Calculated properties

Sr₂PCl (space group R3̄m)
functional: GLLB-SC
mean electron mass: 0.50 m_e

Mg₂SnGe₂O₈ (space group C2/m)
functional: PBEsol+D3(BJ)
mean electron mass: 0.31 m_e

Ge₂LaNbO₆ (space group R3)
functional: vdW-DF-C09
remark: doubtful
mean electron mass: 2.92 m_e

Mg5ZnSe6 (space group Cm)
functional: r2SCAN+D3(BJ)
mean electron mass: 0.21 m_e

KGeP (space group P6₃mc)
functional: r2SCAN
mean electron mass: 0.31 m_e

CsK2OCl (space group P4/mbm)
functional: v2-sregTM
mean electron mass: 0.39 m_e

CsK₂I₃ (space group P3̄m1)
functional: WC
mean electron mass: 0.32 m_e

PbGeO4 (space group P21/c)
functional: HISS+SOC
mean electron mass: 0.19 m_e

Co2SbAsSe2 (space group P21)
functional: PBEsol+U
mean electron mass: 1.35 m_e

Ra3Sr3SO5 (space group Cm)
functional: LDA
mean electron mass: 0.28 m_e

AgAlSnTe4 (space group I-4)
functional: r2SCAN
mean electron mass: 0.40 m_e

ZnSiO₃ (space group P1̄)
functional: optB88-vdW
mean electron mass: 0.42 m_e

ordered K₂PtSe₀.₅S₁.₅ (space group C2)
functional: r2SCAN+SOC
mean electron mass: 0.68 m_e

ordered NaAuSe₁.₅S₀.₅ (space group Amm2)
functional: PBEsol
mean electron mass: 0.59 m_e

ordered GaAs₀.₈Sb₀.₂ (space group I4̄m2)
functional: rMGGAC
mean electron mass: 0.11 m_e

Cd₂Sc₂O₅ (space group R3m)
functional: r2SCAN
mean electron mass: 0.35 m_e